Simulation summary

SrMgGe [Pnma], (100) surface, 11.6 Å film | PBEsol | calculated band gap 0.00 eV
nickel monoboride (NiB) [Cmcm] | LDA | calculated band gap 0.00 eV [expt.: band gap = 0 eV (metallic, no gap)]
Cd2ZnS3 [Pmn21] | HSE06 | calculated band gap 2.31 eV
intermetallic ZrTiCoPd, (110) slab, slab thickness of about 8 Å, indexed in the ordered cell, Co atoms nearest the surface replaced with Fe | PBEsol | calculated band gap 0.00 eV
intermetallic Y3FeAl3Sn2 (10-10) surface [P-62m], 6.2 Å thick film | mBEEF | calculated band gap 0.00 eV
CoCuAgAl2 [Cmcm] | LDA | calculated band gap 0.00 eV
intermetallic CaMg5Pt6 (010) surface [Cmmm], 19.1 Å thick film | HSE03 | calculated band gap 0.00 eV
intermetallic Mg4IrPdIn2 (11-20) surface [P-6m2], 4.6 Å thick film | LDA | calculated band gap 0.00 eV
SnGeSSe3 [Cm], 2D form, 1 layer thick | vdW-DF2 | calculated band gap 0.19 eV
niobium vanadium sulfide NbVS5 [P21/m], 2D form, 2-layer slab | r²SCAN+D3(BJ)-ATM | calculated band gap 0.00 eV
intermetallic Ta3Cu2Al3 (11-20) surface [P3m1], 6.5 Å thick film | HISS | calculated band gap 0.00 eV
silver telluride Ag2Te3 [Immm], (010) surface plane, 4.3 Å thick film | HSE06 | calculated band gap 0.00 eV